compound & case & theory & remark & result \\
\hline
0.5 ML O(3-fold hollow)/Mo(110)-(2×1) & Cl atom (in Cl3Hf; bonded to Hf, and to 2 Mo of the surface) of the adsorbed product of the step HfCl4 → HfCl3* + Cl*, surface concentration Γ = 0.89 nm⁻² & RPBE ΔSCF on r2SCAN+rVV10 geometries & not checked against measurements; the product may have lower forms & core-level Cl 2p3/2 binding-energy shift (relative to Cl bonded to Hf in gaseous HfCl4, after adding the adsorbate-free surface's work function) -2.31 eV \\
a-InGaZnO$_4$ functionalized with OH at 6.9 groups/nm² & Cl atom (bonded to Ga of the surface) of reacted MoO2Cl2 (split into ClMoO2 (on O) and Cl (on Ga)), surface concentration Γ = 0.86 nm⁻² & r2SCAN ΔSCF on r2SCAN+rVV10 geometries & not checked against measurements; one small patch, and a learned potential made the glass; the surface is metastable, as it has a lower form; other products may be lower & core-level Cl 2p3/2 binding-energy shift (relative to Cl bonded to Mo in gaseous MoO2Cl2) -3.04 eV; initial-state part of the Cl 2p3/2 shift (relative to Cl bonded to Mo in gaseous MoO2Cl2) -2.16 eV; final-state (screening) part of the Cl 2p3/2 shift (relative to Cl bonded to Mo in gaseous MoO2Cl2) -0.88 eV \\